Calculated properties

## Ca$_3$BN$_3$ (P4/mmm, #123)
rev-vdW-DF2 results
remark: doubtful: it includes the strain energy of another functional's geometry
formation energy from the elements: -1.24 eV per atom

## Al2H5F (C2)
evGW0@PBEsol results
theoretical E$_g$: 5.62 eV

## LuMn2O6 (P-31m)
optB88-vdW results
density of states within about 0.2 eV of the Fermi energy: 0.502 states/eV per atom
spin polarization near E$_F$: 100 %
maximum spin magnetic moment on a single atom: 2.393 Bohr magnetons

## Pb$_2$CdS$_3$ (Cmcm, #63)
TASK results
electron effective mass: 0.41 mₑ